vdW-DF-C09 predicts that CoSiZr (Pnma) has a D(E) averaged from about 0.4 eV below to about 0.4 eV above EF of 0.709 states/eV per atom. r2SCAN predicts that P substituting for Te (next to 3 Cd and 1 Zn) in CdZn4Se2Te3 (Cm) (1 in 9) has a unit cell dimension a of 7.281 Å, a lattice parameter b of 4.219 Å, a c-axis lattice parameter of 17.56 Å, an average distance from the dopant site to its 4 nearest neighbors of 2.442 Å and a volume change per atom of -2.459 %.